Q: What does r2SCAN+rVV10 give for rhombohedral ordered Na0.5Li0.5PbBr3 (space group R3)?
A: The Pb 6s orbital occupancy per atom is 2.0, the VBM-referenced center of mass of the occupied Pb 6s partial DOS is -6.48 eV, the Pb 6p orbital occupancy per atom is 1.4, the Br 4p orbital occupancy per atom is 5.5 and the VBM-referenced center of mass of the occupied Br 4p partial DOS is -1.66 eV.

Q: What does r2SCAN+U give for Li4Ni3Mn3Te2O16 (space group Cm)?
A: The Ni 3d orbital occupancy per atom is 8.2, the VBM-referenced center of mass of the occupied Ni 3d partial DOS is -3.10 eV, the Mn 3d orbital occupancy per atom is 4.9, the VBM-referenced center of mass of the occupied Mn 3d partial DOS is -4.32 eV, the Te 5s orbital occupancy per atom is 0.7 and the VBM-referenced center of mass of the occupied Te 5s partial DOS is -10.92 eV.